Relaxed structures from a DFT study of an adlayer of acac on Al/Ru-terminated RuAl(110)

They can include metastable forms and reference structures, such as a clean host or a free molecule. Learned potentials proposed many of the starting structures, and made any amorphous part.

A slab (Al32C25H35O10Ru32), relaxed in rev-vdW-DF2 with the first 32 atoms held:
134
Lattice="10.3674 0 0 -3.4558 9.7744 0 0 0 27.5" pbc="T T F"
Ru 0.864 1.222 6
Al 3.456 1.222 6
Ru 6.048 1.222 6
Al 8.639 1.222 6
Al 0 3.665 6
Ru 2.592 3.665 6
Al 5.184 3.665 6
Ru 7.776 3.665 6
Ru -0.864 6.109 6
Al 1.728 6.109 6
Ru 4.32 6.109 6
Al 6.912 6.109 6
Al -1.728 8.553 6
Ru 0.864 8.553 6
Al 3.456 8.553 6
Ru 6.048 8.553 6
Al 0 0 8.116
Ru 2.592 0 8.116
Al 5.184 0 8.116
Ru 7.776 0 8.116
Ru -0.864 2.444 8.116
Al 1.728 2.444 8.116
Ru 4.32 2.444 8.116
Al 6.912 2.444 8.116
Al -1.728 4.887 8.116
Ru 0.864 4.887 8.116
Al 3.456 4.887 8.116
Ru 6.048 4.887 8.116
Ru -2.592 7.331 8.116
Al 0 7.331 8.116
Ru 2.592 7.331 8.116
Al 5.184 7.331 8.116
Al 5.199 3.641 10.104
Al -0.069 3.672 10.134
Al 3.5 8.586 10.143
Al 3.457 1.209 10.183
Al 8.638 1.224 10.186
Ru 7.775 3.671 10.213
Ru 4.301 6.04 10.238
Al 6.927 6.104 10.223
Al 1.724 6.183 10.178
Al -1.742 8.518 10.217
Ru 6.064 8.532 10.21
Ru 6.014 1.224 10.257
Ru 0.893 1.27 10.252
Ru 0.877 8.587 10.305
Ru 2.566 3.661 10.398
Ru -0.842 6.114 10.356
Al 10.253 0.047 12.224
Ru -0.795 2.489 12.24
Ru 4.035 2.778 12.235
Ru 1.191 4.611 12.154
Al 5.31 7.158 12.206
Ru 2.757 7.485 12.22
Ru 2.423 0.027 12.286
Al 6.98 2.367 12.285
Ru 5.98 4.687 12.266
Ru 4.273 9.729 12.339
Al 8.557 4.901 12.379
Ru -2.55 7.385 12.437
Al 0.225 7.077 12.493
Al 5.05 0.262 12.56
Al 1.616 2.236 13.124
Al 3.493 5.257 13.101
O 0.316 8.711 13.509
O 5.872 7.657 13.869
H 6.154 4.982 13.984
O 8.715 4.182 14.13
H 3.257 7.699 14.099
C 3.722 8.762 14.14
C 5.173 8.829 14.174
O 0.16 6.289 14.296
C -0.832 8.99 14.265
O 4.25 2.854 14.354
C 6.395 3.829 14.351
C -1.68 7.747 14.398
O 5.43 0.517 14.523
O 1.105 1.978 14.845
C 7.718 3.737 14.847
O 3.934 5.611 14.843
H -0.02 0.141 14.891
C 5.248 3.231 15.034
C -0.865 6.685 14.953
H -2.547 7.951 15.033
C 2.905 9.614 15.022
C 5.879 9.648 15.212
H 0.939 4.512 15.328
H 8.818 0.817 15.408
H 3.308 0.913 15.453
C -0.563 9.684 15.572
H 2.573 4.015 15.691
H 5.974 6.495 15.911
H 1.839 6.583 15.873
C 1.13 2.541 16.041
C 3.884 6.167 16.038
C 1.542 3.954 16.06
H 9.19 2.918 16.152
C 8.12 3.141 16.157
H 0.139 9.063 16.158
H 5.965 9.074 16.154
H -1.486 9.749 16.15
C -1.078 6.228 16.349
H 7.572 2.227 16.389
C 5.052 3.048 16.517
H -0.68 5.228 16.535
C 3.054 9.634 16.506
H -2.136 6.302 16.635
C 2.687 6.591 16.562
H 4.793 2.001 16.723
C 5.226 6.345 16.703
H 4.167 3.632 16.813
H 6.55 0.885 16.888
H 3.917 9.068 16.859
H 2.139 9.194 16.941
H 7.931 3.852 16.978
H -0.502 6.919 17.002
H 0.43 0.815 17.052
H 5.893 3.356 17.14
H 1.469 4.385 17.06
C 0.768 1.843 17.171
H 5.516 5.466 17.295
H 5.24 7.208 17.381
C 2.348 6.975 17.913
O 1.264 7.556 18.132
C 0.764 2.336 18.543
O 1.138 3.453 18.924
H 3.8 5.719 18.966
C 3.241 6.655 19.094
H 9.617 0.962 19.285
H 3.965 7.471 19.256
H 0.917 0.451 19.598
C 0.251 1.329 19.565
H 2.609 6.586 19.987
H 0.211 1.791 20.557

A slab (Al32C25H35O10Ru32), relaxed in rev-vdW-DF2 with the first 32 atoms held:
134
Lattice="10.3674 0 0 -3.4558 9.7744 0 0 0 27.5" pbc="T T F"
Ru 0.864 1.222 6
Al 3.456 1.222 6
Ru 6.048 1.222 6
Al 8.639 1.222 6
Al 0 3.665 6
Ru 2.592 3.665 6
Al 5.184 3.665 6
Ru 7.776 3.665 6
Ru -0.864 6.109 6
Al 1.728 6.109 6
Ru 4.32 6.109 6
Al 6.912 6.109 6
Al -1.728 8.553 6
Ru 0.864 8.553 6
Al 3.456 8.553 6
Ru 6.048 8.553 6
Al 0 0 8.116
Ru 2.592 0 8.116
Al 5.184 0 8.116
Ru 7.776 0 8.116
Ru -0.864 2.444 8.116
Al 1.728 2.444 8.116
Ru 4.32 2.444 8.116
Al 6.912 2.444 8.116
Al -1.728 4.887 8.116
Ru 0.864 4.887 8.116
Al 3.456 4.887 8.116
Ru 6.048 4.887 8.116
Ru -2.592 7.331 8.116
Al 0 7.331 8.116
Ru 2.592 7.331 8.116
Al 5.184 7.331 8.116
Al 6.86 6.071 10.104
Ru 0.861 1.238 10.19
Al 3.465 1.258 10.236
Al 8.688 1.27 10.18
Al 5.163 3.587 10.236
Al -0.003 3.652 10.21
Ru 2.599 3.724 10.24
Ru 7.785 3.663 10.217
Al 1.743 6.17 10.242
Al 3.423 8.457 10.205
Ru 6.057 8.538 10.202
Al -1.685 8.645 10.167
Ru 6.052 1.172 10.289
Ru 4.298 6.046 10.259
Ru -0.863 6.149 10.28
Ru 0.869 8.591 10.349
Ru -2.452 7.19 12.056
Ru 7.762 0.005 12.161
Al 1.762 2.494 12.213
Al 6.985 2.397 12.268
Al 8.655 4.78 12.319
Ru 0.824 4.924 12.256
Ru 5.969 4.879 12.254
Al 5.219 7.226 12.254
Al -3.427 9.741 12.26
Ru 2.498 0.075 12.445
Ru -0.745 2.398 12.408
Ru 4.348 2.415 12.546
Al 0.12 7.433 12.532
Al 5.203 0.008 12.583
Al 3.417 4.875 12.583
Ru 2.657 7.317 12.755
O 5.684 8.661 13.438
O 7.433 3.979 13.586
O 7.737 7.18 14.134
C 4.641 9.265 14.137
O 0.079 5.111 14.226
C -2.148 9.484 14.249
C 5.562 2.896 14.324
C 6.212 4.232 14.251
O -0.137 8.017 14.293
O 3.402 2.271 14.534
O -0.48 2.636 14.468
C 3.618 8.245 14.471
O 5.435 0.116 14.631
H 6.329 2.152 14.619
O 3.479 4.827 14.638
C -0.687 9.222 14.561
H 1.002 0.602 14.799
C 1.879 6.56 14.795
C -2.709 8.257 14.781
H 9.506 0.778 15.045
C 0.584 5.883 15.072
H 4.105 7.488 15.125
C 4.4 2.642 15.194
C 8.535 0.357 15.266
C 2.678 9.06 15.258
H 7.85 1.192 15.426
C 6.309 5.152 15.437
C 2.869 5.641 15.374
H 7.288 5.628 15.409
H 5.552 5.942 15.389
H 1.798 7.404 15.493
H 1.629 2.828 15.688
C -0.501 2.89 15.735
H 7.807 3.227 15.774
C -0.391 9.716 15.968
H 4.085 0.257 16.119
H 2.41 0.766 16.241
C 7.267 8.172 16.238
H 5.137 9.569 16.209
H -1.137 5.771 16.339
H 6.266 7.732 16.34
C 0.826 2.751 16.431
C 8.683 3.167 16.411
H 6.23 4.61 16.392
C -0.079 6.045 16.411
C 4.433 2.66 16.683
H -0.605 8.886 16.662
H -3.084 9.15 16.73
H 0.037 7.073 16.77
H -2.406 7.498 16.761
C 2.735 9.111 16.774
H 0.89 1.761 16.914
C 3.115 5.624 16.863
H 5.155 1.912 17.042
H 6.401 0.365 17.107
H 3.451 2.459 17.123
H 4.84 3.603 17.059
H 4.188 5.728 17.083
H 0.974 3.487 17.228
H 0.378 5.382 17.162
H 3.525 8.457 17.158
H 1.779 8.812 17.228
H 2.8 4.661 17.289
H 2.565 6.42 17.374
C 8.365 3.272 17.804
O 7.171 3.436 18.159
H -0.351 2.255 18.83
C -0.963 3.165 18.913
H -0.273 4.025 18.906
H 8.873 3.158 19.872

A slab (Al32C25H35O10Ru32), relaxed in rev-vdW-DF2 with the first 32 atoms held:
134
Lattice="10.3674 0 0 -3.4558 9.7744 0 0 0 27.5" pbc="T T F"
Ru 0.864 1.222 6
Al 3.456 1.222 6
Ru 6.048 1.222 6
Al 8.639 1.222 6
Al 0 3.665 6
Ru 2.592 3.665 6
Al 5.184 3.665 6
Ru 7.776 3.665 6
Ru -0.864 6.109 6
Al 1.728 6.109 6
Ru 4.32 6.109 6
Al 6.912 6.109 6
Al -1.728 8.553 6
Ru 0.864 8.553 6
Al 3.456 8.553 6
Ru 6.048 8.553 6
Al 0 0 8.116
Ru 2.592 0 8.116
Al 5.184 0 8.116
Ru 7.776 0 8.116
Ru -0.864 2.444 8.116
Al 1.728 2.444 8.116
Ru 4.32 2.444 8.116
Al 6.912 2.444 8.116
Al -1.728 4.887 8.116
Ru 0.864 4.887 8.116
Al 3.456 4.887 8.116
Ru 6.048 4.887 8.116
Ru -2.592 7.331 8.116
Al 0 7.331 8.116
Ru 2.592 7.331 8.116
Al 5.184 7.331 8.116
Al 3.441 1.243 10.213
Ru 6.024 1.185 10.213
Al 8.644 1.264 10.224
Al -0.096 3.63 10.178
Al 5.182 3.63 10.168
Ru 7.736 3.677 10.191
Ru 4.316 6.027 10.207
Ru -0.823 6.123 10.25
Al 6.945 6.135 10.197
Al 1.743 6.185 10.167
Al -1.756 8.515 10.216
Al 3.494 8.563 10.167
Ru 6.058 8.566 10.193
Ru 0.877 1.271 10.289
Ru 0.874 8.598 10.308
Ru 2.553 3.691 10.435
Ru 1.127 4.656 12.145
Al 5.263 7.239 12.126
Al 10.251 0.07 12.23
Al 6.883 2.331 12.211
Ru 6.094 4.815 12.215
Al -1.718 4.923 12.213
Ru 2.738 7.431 12.236
Ru 4.2 2.637 12.317
Ru -1.018 9.707 12.285
Al 0.162 7.066 12.38
Ru 4.28 9.723 12.358
Ru 9.4 2.556 12.472
Ru 7.775 7.327 12.471
Al 5.056 0.173 12.581
Al 3.554 5.104 12.831
Al 1.647 2.233 12.936
O 0.285 8.572 13.51
H 6.565 3.506 13.81
O 5.943 7.62 13.785
O 0.135 6.093 14.103
H 3.387 7.563 14.051
C 3.795 8.653 14.108
C 5.24 8.777 14.155
C -0.86 8.81 14.269
O 4.389 5.411 14.443
C -1.676 7.557 14.432
O 5.401 0.253 14.534
O 4.333 2.641 14.45
O 8.913 2.981 14.576
O 1.205 1.891 14.678
C 6.587 3.088 14.844
H 0.03 0.085 14.914
C -0.843 6.457 14.857
H 1.139 4.429 15.007
C 2.928 9.424 15.016
H -2.506 7.728 15.123
C 5.936 9.554 15.231
C 5.286 2.802 15.297
H 3.259 0.753 15.417
C 7.89 2.992 15.358
H 2.775 3.946 15.436
H 8.858 0.701 15.479
H 6.522 5.779 15.539
H 2.369 6.368 15.604
C -0.605 9.527 15.561
C 4.409 5.882 15.676
C 1.304 2.509 15.835
C 1.734 3.916 15.776
H 6.038 8.933 16.142
H -1.531 9.595 16.134
H -0.689 4.826 16.238
C -0.933 5.89 16.225
H 0.103 8.917 16.154
C 5.767 5.91 16.322
C 3.243 6.322 16.262
C 3.073 9.433 16.495
C 4.872 2.654 16.738
H 1.648 4.413 16.743
H -1.905 6.086 16.691
C 8.178 2.895 16.839
H -0.148 6.399 16.828
H 5.94 6.861 16.845
H 4.01 8.997 16.848
H 6.397 0.676 16.876
H 4.388 1.68 16.897
H 2.24 8.837 16.912
H 0.545 0.892 16.991
C 1.008 1.878 17.027
H 9.26 2.898 17.006
H 4.104 3.405 16.98
H 5.879 5.107 17.065
H 7.788 1.958 17.262
H 5.699 2.77 17.445
H 7.71 3.724 17.39
C 2.912 6.572 17.646
O 1.768 6.988 17.924
C 1.301 2.378 18.359
O 1.992 3.374 18.625
H 4.249 5.268 18.743
H 4.754 6.975 18.728
C 3.881 6.304 18.776
H -0.336 1.316 19.336
H 1.259 0.569 19.541
C 0.732 1.538 19.495
H 3.356 6.464 19.724
H 0.868 2.061 20.448
